Simulation summary

r2SCAN gives Cd2Si2As3P [C2] a mh* (27° from a*) of 0.17 m_e, a hole eff. mass (b direction) of 0.48 m_e and a hole band mass in a direction inclined at 27° to [001] of 0.66 m_e.

r2SCAN gives Am4Cm6O19 [Cm] a mean atomic volume of 13.8 Å³/atom.

r2SCAN predicts that CrRhIr₂ [No. 40] has a resistivity–mean free path product along the worst axis of 15.8 ×10⁻¹⁶ Ω m².

r2SCAN gives NiCo₃As₃S₅ [No. 146] a mean Bader charge on nickel atoms of 0.39 e, a mean Bader charge on cobalt atoms of 0.54 e, a mean Bader charge on arsenic atoms of 0.21 e and a mean Bader charge on sulfur atoms of -0.53 e.

r2SCAN+rVV10 gives C₂H₁₄N₆O₆P₂Zn [No. 43] a single-crystal elastic constant C44 of 11.3 GPa, a single-crystal elastic constant C55 of 15.8 GPa and a single-crystal elastic constant C66 of 13.7 GPa.

r2SCAN predicts that MnRhIr2 [P4/mmm] has a resistivity–mean free path product along the worst axis of 8.20 ×10⁻¹⁶ Ω m².

r2SCAN+U predicts that KFe(HPO₃)₂ [No. 186] has a distance between the nearest hydrogen and phosphorus atoms of 1.39 Å, a distance between the nearest phosphorus and oxygen atoms of 1.52 Å, a distance between the nearest iron and oxygen atoms of 2.00 Å and a distance between the nearest potassium and oxygen atoms of 2.91 Å.

r2SCAN shifted to the HSE06 gap + SOC gives SrPbZn₂F₈ [No. 82] a lowest photon energy with direct absorption coefficient α_dir ≥ 1 μm⁻¹ of 6.22 eV, a calculated optical absorption onset relative to Eg of 0.00 eV, a lowest photon energy with direct absorption coefficient α_dir ≥ 10 μm⁻¹ of 6.28 eV, a coefficient of direct absorption for 589 nm light of 0.00 per μm and an ideal PCE at 0.5 μm absorber thickness (direct transitions only) of 0.0 %.